{"formula": "second transition state for cleavage of the Sc–N bond in the ScN cluster model ScCl₂(H₂O)-NHSc(OH)₂(H₂O) by HF₂⁻ in water", "case": "3 further explicit waters, etchant at 1 mol/L, a path on which the metal first binds the new group; at this point: Sc-F forms", "xc": "B3LYP-D4/C-PCM", "Sc–N_LG distance (LG: leaving group) [angstrom]": 2.151, "magnitude of the imaginary frequency ν‡ [cm^-1]": 113, "length of the forming Sc–F bond [angstrom]": 2.896, "attack angle relative to the bond to the leaving group [degrees]": 93}